When an O vacancy with added 2 H (charge +2; 0.7 Å into the amorphous SiO2 from the interface; nearest its centre are Si at 1.0 Å, O at 1.2 Å and H at 1.6 Å) in a stack of orthorhombic Hf0.5Zr0.5O2(100) on amorphous SiO2 is calculated with PBEsol on HSE06 geometries (remark: atoms' shifts narrowly missed their lab check; one small model of the interface; the alloy is an ordered stand-in; includes a wider rearrangement of the stack), the initial-state Si 2p binding-energy shift caused by the defect (one atom 1.0 Å from the defect's centre) is 0.52 eV, the initial-state O 1s binding-energy shift caused by the defect (one atom 1.2 Å from the defect's centre) is 0.56 eV, the initial-state O 1s binding-energy shift caused by the defect (one atom 1.8 Å from the defect's centre) is 0.54 eV, the initial-state O 1s binding-energy shift caused by the defect (one atom 1.9 Å from the defect's centre) is 0.64 eV, the initial-state O 1s binding-energy shift caused by the defect (one atom 2.6 Å from the defect's centre) is 1.75 eV and the initial-state Zr 3d binding-energy shift caused by the defect (one atom 2.9 Å from the defect's centre) is 0.54 eV.
We ran PBE0-D3(BJ) on r2SCAN+rVV10 geometries on the reaction Ge-Se + CH3OH → Ge-OCH3 + H-Se of one molecule with one Ge-Se bond in a-GeSe (a 2.4 Å bond chosen as representative, in a 96° Ge–Se–Ge bridge, with 2 Se and 2 Ge on the attacked Ge and 2 Ge on the leaving Se) (remark: not checked against measurements; a learned potential made the glass) and found that its energy of the molecule beside the bond before it reacts (relative to the free gas and the empty glass) is -0.68 eV.
When Al(CH3CH(CH2)CH3)2(Me-amd) adsorbed on Al-terminated θ-CuAl2(001) (Me-amd: N,N'-dimethylacetamidinate) is calculated with detailed balance with unit sticking on r2SCAN+rVV10//rev-vdW-DF2 (remark: the same calculation in rev-vdW-DF2 missed its lab check on binding energies), the log10 of the desorption rate constant in s⁻¹ (200 °C) is -0.2.
When Rh impurity in NbAl3 [I4/mmm] (chemical potentials bounded by the elemental phases or spontaneous vacancy formation, competing compounds not considered) is calculated with r2SCAN (remark: this method missed its lab check), the equilibrium activation energy of diffusion by Al vacancies, from its most stable site (Nb-rich) is 3.69 eV and the equilibrium activation energy of diffusion by Al vacancies, from its most stable site (Al-rich) is 6.18 eV.
We ran HSE06 on r2SCAN+rVV10 geometries on perovskite CaTiO3 with 6 Pb for Ca in 8 formula units (one quasi-random cell, stress-free, space group Pmm2) (remark: not checked against measurements; functionals give different forms of the perovskite cell) and found that its theoretical band gap is 3.25 eV.
When Sn on Ga's site next to a vacancy of As in zinc-blende GaAs [F-43m] (net spin 0 μB at charge 0 and 1 μB at charge -1) is calculated with HISS (remark: the same atoms are lower as another defect; such values missed their lab check), the vertical photoionization energy (electron release from charge -1) is 0.75 eV and the vertical emission energy if radiative (hole capture at charge -1) is 0.96 eV.
When Nb on In's site in InAl3As4 [P-43m] (an ordered alloy) is calculated with r2SCAN, the Bader charge of the Nb atom (defect charge +2) is 1.49 e, the Bader charge of the Nb atom (defect charge +1) is 1.39 e and the Bader charge of the Nb atom (defect charge 0) is 1.23 e.
When Os impurity in Al3Sc [Pm-3m] (chemical potentials bounded by the elemental phases or spontaneous vacancy formation, competing compounds not considered) is calculated with r2SCAN (remark: this method missed its lab check), the equilibrium activation energy of diffusion by Al vacancies, from its most stable site (Al-rich) is 3.86 eV and the equilibrium activation energy of diffusion by Al vacancies, from its most stable site (Sc-rich) is 3.21 eV.
We ran r2SCAN on interstitial B diffusion in Ta [Im-3m] (B in 4-fold Ta coordination at the rate-determining saddle point for three-dimensional diffusion) and found that its Bader charge of B is -1.47 e and its Bader volume of B is 11.6 Å³.
We ran rev-vdW-DF2 on the reaction AlH(acac)* → AlH* + acac* on Al/Cu-terminated η2-CuAl(001) (axes b < c < a) (acac: acetylacetonate) (remark: a much lower path may exist; DFT didn't follow the whole path) and found that its Al-O distance in the transition state (breaking bond) is 2.88 Å, its magnitude of the transition state's imaginary frequency (rigid slab) is 100 cm-1, its net Bader charge on the adsorbate in the transition state is -1.45 e and its zero-point correction to the forward barrier is -0.03 eV.
We ran HSE06 on an O vacancy in amorphous In-Ga-Zn oxide (In:Ga:Zn = 2:1:2) (161-atom sample no. 1, Fermi level at the conduction band minimum, against ½O2) (remark: a learned potential made the glass; not checked against measurements) and found that its formation energy at the most stable site (charge +2) is 1.29 eV.
We ran r2SCAN on an α-In2Se3-type monolayer of In2S2Se (S-In-Se-In-S from the bottom) (in a form that is polar, but stacked as AbBaC, on its own relaxed lattice) (remark: not checked against measurements) and found that its energy relative to the polar form is 2.61 meV per 5-atom cell.